Compound; Space group; System; Method; Remark; Result
Cu4La5P4O4Cl2; I4/mmm; geometry optimized at the r²SCAN level; PBEsol + Boltzmann transport with a constant mean free path; "the same calculation in r2SCAN missed its lab check; a component's sign depends on the scattering that is assumed; may not be converged; so anisotropic that a polycrystal's value can lie far from the mean; numerically unsure, as it hardly conducts in one direction"; "initial slope dρ_H/dB of the ordinary Hall resistivity for B ∥ a at 295 K (negative if electron-like) 72.5 ×10⁻¹⁰ m³/C; low-field ordinary Hall coeff. (295 K, B ∥ c, n-type negative) 6.55 ×10⁻¹⁰ m³/C; ordinary ⟨R_H⟩ (295 K, B → 0, orientation average) 50.5 ×10⁻¹⁰ m³/C"
Cu2Mo3Se4; P-1; r2SCAN structure, axes a < b < c; HSE06 + Boltzmann transport with a constant relaxation time; "the same calculation in r2SCAN missed its lab check on Hall coefficients for a constant mean free path; the mean Hall coefficient's sign depends on the scattering that is assumed; so anisotropic that a polycrystal's value can lie far from the mean"; ordinary ⟨R_H⟩ (295 K, B → 0, orientation average) -16.5 ×10⁻¹⁰ m³/C
C16 NiZr2; -; -; r2SCAN + Boltzmann transport with electron-phonon scattering; this method missed its lab check on Hall coefficients for a constant mean free path; "initial slope dρ_H/dB of the ordinary Hall resistivity for B ∥ a at 295 K (negative if electron-like) 2.60 ×10⁻¹⁰ m³/C; low-field ordinary Hall coeff. (295 K, B ∥ c, n-type negative) -3.32 ×10⁻¹⁰ m³/C; ordinary ⟨R_H⟩ (295 K, B → 0, orientation average) 0.624 ×10⁻¹⁰ m³/C; phonon-limited Hall mobility at 295 K from direction-averaged transport coefficients 0.76 cm²/Vs"
NiLaPO; P4/nmm; geometry optimized at the r²SCAN level; HSE06 + Boltzmann transport with a constant mean free path; "the same calculation in r2SCAN missed its lab check; a component's sign depends on the scattering that is assumed; so anisotropic that a polycrystal's value can lie far from the mean; numerically unsure, as it hardly conducts in one direction"; "initial slope dρ_H/dB of the ordinary Hall resistivity for B ∥ a at 295 K (negative if electron-like) -0.422 ×10⁻¹⁰ m³/C; low-field ordinary Hall coeff. (295 K, B ∥ c, n-type negative) -1.05 ×10⁻¹⁰ m³/C; ordinary ⟨R_H⟩ (295 K, B → 0, orientation average) -0.631 ×10⁻¹⁰ m³/C"
triclinic iridium ditelluride; P-1; r²SCAN geometry, a < b < c setting; PBEsol + Boltzmann transport with a constant relaxation time; "the same calculation in r2SCAN missed its lab check on Hall coefficients for a constant mean free path; without dispersion, so weakly bound layers or chains may lie too far apart; the mean Hall coefficient's sign depends on the scattering that is assumed; so anisotropic that a polycrystal's value can lie far from the mean"; ordinary ⟨R_H⟩ (295 K, B → 0, orientation average) -0.434 ×10⁻¹⁰ m³/C
Ga5Rh3; P-1; r²SCAN geometry, a < b < c setting; HSE06 + Boltzmann transport with a constant mean free path; "the same calculation in r2SCAN missed its lab check; a component's sign depends on the scattering that is assumed"; ordinary ⟨R_H⟩ (295 K, B → 0, orientation average) 3.05 ×10⁻¹⁰ m³/C
BaHg; Pm-3m; r2SCAN structure; LAK + Boltzmann transport with a constant relaxation time; "the same calculation in r2SCAN missed its lab check on Hall coefficients for a constant mean free path; the mean Hall coefficient's sign depends on the scattering that is assumed"; ordinary R_H (295 K, B → 0) -0.645 ×10⁻¹⁰ m³/C
Ga2Zr; Cmmm; relaxed using the r2SCAN functional, a the shortest axis and b the longest; HSE06 + Boltzmann transport with a constant relaxation time; "the same calculation in r2SCAN missed its lab check on Hall coefficients for a constant mean free path; a component's sign depends on the scattering that is assumed"; "initial slope dρ_H/dB of the ordinary Hall resistivity for B ∥ a at 295 K (negative if electron-like) -3.20 ×10⁻¹⁰ m³/C; ordinary low-field Hall coefficient R_H for B ∥ b at 295 K (negative for electrons) 2.56 ×10⁻¹⁰ m³/C; low-field ordinary Hall coeff. (295 K, B ∥ c, n-type negative) 2.70 ×10⁻¹⁰ m³/C; ordinary ⟨R_H⟩ (295 K, B → 0, orientation average) 0.685 ×10⁻¹⁰ m³/C"
MgZr2; R-3m; r2SCAN structure; LAK + Boltzmann transport with a constant mean free path; "the same calculation in r2SCAN missed its lab check; the mean Hall coefficient's sign depends on the scattering that is assumed; so anisotropic that a polycrystal's value can lie far from the mean"; "initial slope dρ_H/dB of the ordinary Hall resistivity for B ∥ a at 295 K (negative if electron-like) -3.86 ×10⁻¹⁰ m³/C; low-field ordinary Hall coeff. (295 K, B ∥ c, n-type negative) -4.42 ×10⁻¹⁰ m³/C; ordinary ⟨R_H⟩ (295 K, B → 0, orientation average) -4.05 ×10⁻¹⁰ m³/C"
RhNiAs; P4/nmm; geometry optimized at the r²SCAN level; LAK + Boltzmann transport with a constant mean free path; the same calculation in r2SCAN missed its lab check; "initial slope dρ_H/dB of the ordinary Hall resistivity for B ∥ a at 295 K (negative if electron-like) -4.41 ×10⁻¹⁰ m³/C; low-field ordinary Hall coeff. (295 K, B ∥ c, n-type negative) 0.843 ×10⁻¹⁰ m³/C; ordinary ⟨R_H⟩ (295 K, B → 0, orientation average) -2.66 ×10⁻¹⁰ m³/C"
In5RhLa; P4/mmm; geometry optimized at the r²SCAN level; LAK + Boltzmann transport with a constant relaxation time; the same calculation in r2SCAN missed its lab check on Hall coefficients for a constant mean free path; "initial slope dρ_H/dB of the ordinary Hall resistivity for B ∥ a at 295 K (negative if electron-like) 2.62 ×10⁻¹⁰ m³/C; low-field ordinary Hall coeff. (295 K, B ∥ c, n-type negative) -3.15 ×10⁻¹⁰ m³/C; ordinary ⟨R_H⟩ (295 K, B → 0, orientation average) 0.695 ×10⁻¹⁰ m³/C"
gamma-molybdenum monocarbide; -; geometry optimized at the r²SCAN level; PBEsol + Boltzmann transport with a constant mean free path; the same calculation in r2SCAN missed its lab check; "initial slope dρ_H/dB of the ordinary Hall resistivity for B ∥ a at 295 K (negative if electron-like) 3.91 ×10⁻¹⁰ m³/C; low-field ordinary Hall coeff. (295 K, B ∥ c, n-type negative) 5.02 ×10⁻¹⁰ m³/C; ordinary ⟨R_H⟩ (295 K, B → 0, orientation average) 4.28 ×10⁻¹⁰ m³/C"